Computed values

compound; space group; case; theory; remark; result
Ti(CH3CH(CH3)O)4(NH2) adsorbed on N/Ti-terminated TiN(100); -; -; rev-vdW-DF2; -; "length of the longest C-O bond within the adsorbed species 1.43 angstrom; intra-adsorbate Ti–N bond length 2.12 angstrom"
gas-phase dissociative ionization e⁻ + Sn(NMe2)4 → Sn(NMe2)3 + NMe2⁺ + 2 e⁻; -; -; B2GP-PLYP-D3(BJ)//ωB97X-D3(BJ); "not checked against measurements; a ground state's spin is unsure; the ion is taken intact, though it has a lower isomer"; thermochemical threshold at 0 K 11.21 eV
rhombohedral ZnInGaO4; No. 160; Hf incorporated on the Zn sublattice; r2SCAN; -; "nearest-neighbor Hf-O distance (charge state +2) 1.97 angstrom; displacement of Hf from the lattice site in charge state +2 0.06 angstrom"
bare monoclinic HfO2(001); -; ordered monolayer of the sulfonic acid C8H18O3S (R-SO3H → RSO3* + H*, R = octyl, H* on a surface anion), 2.53 molecules per nm², 2 per cell; optB88-vdW on rev-vdW-DF2 geometries; "this kind of calculation missed its lab check; such changes were mostly too negative; includes a rearrangement of the surface"; ΔΦ (vacuum level shift, no band bending) -1.32 eV
otherwise clean Si(001)-(2×1) with one subsurface Ge atom directly below the reaction site; -; "reaction BH2* → BH* + H* (decomposition of an adsorbed fragment; the group's H moves to a surface Si atom that is three or more bonds from its site, and its B atom bonds to a surface Si atom that is two bonds from its site) at the two atoms of one dimer (Si-BH2 and Si-H), A = 2.36 nm² per surface cell"; RPBE//r²SCAN+rVV10; "not checked against measurements; the path was followed in a higher electronic state; the surface rearranged as it relaxed"; reaction energy -0.28 eV
gas-phase ion-pair formation e⁻ + V(NMe2)2 → V(NMe2)⁺ + NMe2⁻ + e⁻; -; -; r²SCAN-D4//ωB97X-D3(BJ); not checked against measurements; thermochemical threshold at 0 K 8.90 eV
monoclinic Al8Mo3; No. 12; Al on Mo's site paired with one Mo vacancy, β = 101°; RPBE; "the same calculation in r2SCAN missed its lab check on diffusion in compounds; uses lower magnetic states in which it wasn't relaxed"; effective energy of formation of the defect at 300 °C, stoichiometric crystal 3.18 eV
pyridine adsorbed on bare α-MoO3(010); -; coverage 0.77 per nm², intact; rev-vdW-DF2//r²SCAN+rVV10; -; energy of adsorption, negative when adsorption is favorable -0.28 eV
O-precovered Ru(0001) (0.25 ML, hcp sites, 2×2); -; B atom (bonded to 4 H and B) of intact adsorbed B2H6, coverage 0.99 × 10¹⁴ cm⁻²; PBEsol ΔSCF on r²SCAN+rVV10 geometries; "not checked against measurements; at best metastable, as a reacted form is lower"; B 1s XPS chemical shift vs. B bonded to 4 H and B in B2H6 vapor with the adsorbate-free substrate's work function added -2.41 eV
AlAs; F-43m; in shear on (111) along [1-10], other stresses relaxed; r2SCAN; -; "d_min(Al–As) at peak stress (neighbor pairs of the unstrained lattice) 2.42 angstrom; largest separation of initially neighbouring aluminum and arsenic atoms at the highest stress reached 2.54 angstrom"
an antiparallel bilayer of ZrSe2 on GaSe in AbbA BaC stacking; -; sites lettered from the bottom, anions in capitals, strained to a common lattice; LDA; not checked against measurements; "absolute VBM position (referenced to the vacuum above) -5.666 eV; EC − E_vac,top -5.440 eV"
(111) surface of copper carrying 1.1 F per nm² on the terrace; -; etch step *Cu + *F → CuF(g) (the Cu is an adatom, and takes F from the terrace), surface area of 0.88 nm² per cell; RPBE//r²SCAN+rVV10; not checked against measurements; "reaction energy with the separated products as the final state 1.56 eV; ΔE_rxn (to adsorbed products) -0.15 eV; desorption energy (E_des) of the gas-phase product 1.71 eV"
HF attack on a Si(NH2)3-NHSi(CH3)3 cluster representing SiCN with Si–N bond rupture in aqueous medium; -; plus 3 explicit H2O, etchant conc. 1 M, proceeding associatively; PBE0-D3(BJ)/SMD//B3LYP-D4; "this method missed its lab check; probably overstates the barrier, as another protonated group would leave first; ωB97M-V's Si-N barriers are far below those from measured etch rates"; "ΔG‡(25 °C, largest rise from reactants or any earlier minimum) 47.5 kJ mol⁻¹; log10 k (Eyring, per bond, k in s⁻¹, 25 °C, 1 M etchant) 4.5"
methylated amorphous SiO2 with 2.8 × 10¹⁴ Si-CH3/cm² and 1.4 × 10¹⁴ OH/cm² (SiOCH model); -; reaction O-H* + SiH3Me → O-SiH2Me* + H2 (SiH3Me = methylsilane), surface cell area 1.45 nm², p = 10 Pa; transition-state theory on HSE06-D3(BJ)//r²SCAN+rVV10; "r2SCAN+rVV10 missed its lab check on sticking probabilities; one patch of a glass that a learned potential made; the slab may have a lower form"; "Arrhenius parameter Ea for the rate constant from the adsorbed state at 250 °C 1.58 eV; log10 k_fwd (k_fwd in s⁻¹, adsorbed reactant) at 250 °C -4.0; log kb (base 10, backward reaction, s⁻¹) at 250 °C -12.8; log10 γ (γ = reaction probability per collision) at 250 °C -15.0"
amorphous Al2O3/amorphous Si3N4 heterostructure; -; interface index 1; HISS; "one small model of the interface; the same calculation in HSE06 missed its lab check"; "height of the valence band edge of amorphous Si3N4 above that of amorphous Al2O3 2.81 eV; conduction band offset, EC(a-Al2O3) − EC(a-Si3N4) -1.58 eV"
a regular O atom near the interface of amorphous Al2O3 on amorphous InGaZn4O7; -; 1.4 Å into the amorphous InGaZn4O7 from interface 2, total charge +1, reaction: O-H → H on another O, sought towards the channel's middle; r²SCAN + harmonic transition-state theory; "one path at one site in one model; only H's modes are counted; no tunnelling; not checked against measurements"; "kH/kD for the reverse reaction at 125 °C 3.6; kH/kD for the reverse reaction at 400 °C 2.4"
a-TiO2 slab with 4.1 surface OH per nm²; -; "TiCl4 adsorbed on a full inhibitor layer of aniline (bound by aniline + OH* → C6H6N* + H2O; 2.7 per nm²), surface cell area 1.46 nm², p = 10 Pa"; transition-state theory on HSE06-D3(BJ)//r²SCAN+rVV10; "not checked against measurements; one patch of a glass that a learned potential made; with estimated vibrations"; base-10 logarithm of the equilibrium fractional coverage of the intact adsorbate at 250 °C, without reactions 0.0
a-Ta2O5 slab with 4.7 surface OH per nm²; -; "reaction O-H* + HfCl4 → O-HfCl3* + HCl at a full inhibitor layer of acetylacetone (enol) (bound by Hacac + OH* → C5H7O2* + H2O; 3.1 per nm²), surface cell area 1.27 nm², p = 10 Pa"; transition-state theory on rev-vdW-DF2//r²SCAN+rVV10; "not checked against measurements; one patch of a glass that a learned potential made; the slab has a lower form; with estimated vibrations"; "log10 of the net rate per site in s⁻¹ at 150 °C, ignoring competing reactions 4.1; log10 of the net rate per site in s⁻¹ at 250 °C, ignoring competing reactions 4.1; log10 of the net rate per site in s⁻¹ at 350 °C, ignoring competing reactions 4.1"
L12 YPt3; No. 221; DFT-r2SCAN optimised crystal structure; LAK; -; average Fermi velocity 5.82 ×10⁵ m/s
cubic GaAs; -; Sn incorporated on the Ga sublattice, q = +1, no scattering by free electrons or holes; PBEsol (partly with r²SCAN force constants) + T-matrix and Boltzmann transport; "the same calculation in r2SCAN missed its lab check on dopants that give free carriers; the defect's scattering is probably a little low"; "lattice thermal conductivity at 300 K for a defect concentration of 1 × 10¹⁷ cm⁻³ 35.9 W/(m K); κ_lat(300 K) at a defect concentration of 1×10¹⁸ cm⁻³ 35.8 W/(m K); lattice thermal conductivity at 300 K for a defect concentration of 1 × 10¹⁹ cm⁻³ 35.0 W/(m K); lattice contribution to the thermal conductivity at 300 K with 1 × 10²⁰ defects per cm³ 29.5 W/(m K); κL at 300 K with 1 × 10²¹ defects/cm³ 17.1 W/(m K)"
SiH3N(C(CH3)(NCH3))(CH3) adsorbed on Ru/Si-terminated CsCl-type RuSi(110); -; -; detailed balance with unit sticking on rev-vdW-DF2; "this method missed its lab check on binding energies; some starts fell apart, so it may be short-lived"; "log10(k_des/s⁻¹) at 200 °C -4.2; log10(k_des/s⁻¹) at 300 °C -0.1; log10(k_des/s⁻¹) at 400 °C 2.8"
aqueous ligand exchange reaction [WO4]²⁻ + C6H8O7 → [WO2(C6H5O7)(OH)]²⁻ + H2O; -; ligand, in any protonation state: citrate; PBE0-D3(BJ)/SMD//B3LYP-D4 with 12 explicit outer waters; not checked against measurements, and ωB97M-V/SMD's mean absolute error on binding constants is 1.8 log units; log_10 K (25 °C) 7.5
gas-phase reaction Rh(allyl)(cod) → Rh(allyl) + cod; -; cod: 1,5-cyclooctadiene; r²SCAN-D4//PBE0-D3(BJ); not checked against measurements; bond dissociation energy at 298 K (as an enthalpy) 316.1 kJ mol⁻¹
polar orthorhombic (Pca21) Hf0.5Zr0.5O2 with Y on 12.5% of the cation sites and Ta on 12.5% of the cation sites; -; fully relaxed, one Hf12Zr12Y4Ta4O64 special quasirandom structure (SQS), single-domain, x_1 along the long axis and x_3 along P, with P referenced to fluorite; PBEsol; not checked against measurements; "e33 -1.55 C m⁻²; e31 -1.78 C m⁻²; e32 -1.59 C m⁻²; e15 -0.27 C m⁻²; e24 0.75 C m⁻²"
monoclinic Pd2PbBi; No. 8; after r2SCAN structural relaxation, unit cell with c < a < b; r²SCAN + spin-orbit coupling + Boltzmann transport with a constant mean free path; "the same calculation in r2SCAN missed its lab check; the mean Hall coefficient's sign depends on the scattering that is assumed"; directional mean of the ordinary Hall coefficient for ωcτ ≪ 1 at 295 K (RH < 0 for electrons) -0.362 ×10⁻¹⁰ m³/C
the gas-phase dissociative electron attachment e⁻ + (SiMeCl2)2 → CH3SiCl2SiCl2CH2 + H⁻; -; parent molecule: 1,1,2,2-tetrachloro-1,2-dimethyldisilane; ωB97M-V//ωB97X-D3(BJ); not checked against measurements; thermochemical threshold at 0 K 3.58 eV
gas-phase dissociative electron attachment e⁻ + SiMe2(NH2) → SiMe2 + NH2⁻; -; -; PBE0-D3(BJ)//ωB97X-D3(BJ); not checked against measurements; thermochemical threshold at 0 K 3.00 eV
Mo(110)-(2×1) with 0.5 ML of O in threefold hollow sites; -; "surface Mo atom (bonded to O and 10 Mo, and to O of the adsorbate; 1.1 Å below the adsorbate-free surface's top heavy atom) beside intact adsorbed MeOH, coverage 0.89 × 10¹⁴ cm⁻²"; PBEsol ΔSCF on r²SCAN+rVV10 geometries; -; "Mo 3d5/2 core-level binding energy relative to EF (calibrated against one experimental peak) 228.14 eV; ΔEB(Mo 3d5/2) relative to the substrate line 0.24 eV"
gas-phase reaction Fe(dmap)2 → Fe(dmap) + dmap; -; dmap: 1-dimethylamino-2-propoxo; r²SCAN-D4//PBE0-D3(BJ); "not checked against measurements; the functionals disagree widely; a ground state's spin is unsure"; bond dissociation energy at 298 K (as an enthalpy) 426.4 kJ mol⁻¹
amorphous SiOCN with 11% H (modelled as Si40O40N18C10H14); -; reaction Si-N + H2O → Si-OH + H-N of one molecule with one Si-N bond, at one 1.76 Å bond picked as typical, with the attacked Si bonded to 2 O and 2 N, and the leaving N to 3 Si at angles of 119° and 124° to the bond; r²SCAN on r²SCAN+rVV10 geometries; "the same calculation in r2SCAN+rVV10 missed its lab check on reaction energies; the glass is a bond-switching model; includes a lasting rearrangement of the glass"; overall reaction energy from the free gas molecule and guest-free glass to the product (negative if downhill) 0.51 eV
reaction Ru(tmm)(CO)3* → Ru(CO)3* + tmm* on Al-terminated RuAl(100); -; tmm: trimethylenemethane; harmonic transition-state theory on r²SCAN+rVV10//rev-vdW-DF2; "the same calculation in rev-vdW-DF2 missed its lab check on barriers; DFT didn't follow the whole path"; "log10(k1/s⁻¹), forward step, T = 200 °C 9.4; log10(k1/s⁻¹), forward step, T = 300 °C 10.0; log10(k1/s⁻¹), forward step, T = 400 °C 10.5; log10 kb (s⁻¹ per site, unit coverages) at 300 °C -14.4; log10 of the fraction of gas-phase collisions with the surface that lead to reaction at 300 °C 0.0"
t-Hf0.5Zr0.5O2 (P42/nmc); -; coherent with the (101) plane of the polar phase at +1% biaxial strain, in its own most stable orientation, one SQS supercell (Hf16Zr16O64); r2SCAN; not checked against measurements; one third of the trace of the optical dielectric tensor 4.90